Calculated properties

LaRh3 in Pm-3m, (111) surface, sites: 2
functional: RPA, on RPBE's structures
CO adsorption energy (RPA): -1.99 eV

BeSnP2 in I-42d, (110) surface, sites: 1
functional: the study of adsorption in the RPA (on RPBE's orbitals and r2SCAN's structures)
CO adsorption energy (RPA): -0.21 eV

Ag$_4$In in I4/m, #87, (121) face
functional: RPA, on RPBE's structures
remark: relaxed again to a volume 8% larger than its try's
CO adsorption energy (RPA): 0.06 eV

Lu$_2$Ni$_2$Pb in Cmmm, #65, (010) face
functional: RPA, on RPBE's structures
CO adsorption energy (RPA): -1.43 eV

NbTaW in Fmm2, #42, (001) face
functional: RPA, on RPBE's structures
CO adsorption energy (RPA): -2.50 eV

YRu2Si2 in I4/mmm, (001) surface, sites: 2
functional: RPA, on RPBE's structures
CO adsorption energy (RPA): -0.44 eV

CaSbSr in I4/mmm, #139, (001) face
functional: RPA, on RPBE's structures
CO adsorption energy (RPA): -0.16 eV

HfMoZn$_4$ in F-43m, #216, (110) face, sites: 2
functional: RPA, on RPBE's structures
CO adsorption energy (RPA): -2.19 eV

Ge$_2$Ni$_2$Y in I4/mmm, #139, (001) face
functional: RPA, on RPBE's structures
CO adsorption energy (RPA): -0.55 eV

CuGa$_2$Li$_2$ in R-3m, #166, (01-12) face
functional: RPA, on RPBE's structures
remark: relaxed again to a volume 8% larger than its try's
CO adsorption energy (RPA): -0.23 eV

GaIr$_2$LaSi in P4/nmm, #129, (001) face
functional: RPA, on RPBE's structures
CO adsorption energy (RPA): -1.60 eV

alpha′-Ag3In in Pm-3m, (111) surface
functional: RPA, on RPBE's structures
remark: relaxed again to a volume 8% larger than its try's
CO adsorption energy (RPA): 0.01 eV